Computed values

orthorhombic Al$_7$Ag$_5$Ba in Imm2 | r2SCAN | average QTAIM atomic volume of Ba: 24.7 Å³ | average QTAIM atomic volume of Ag: 21.6 Å³ | average QTAIM atomic volume of Al: 15.7 Å³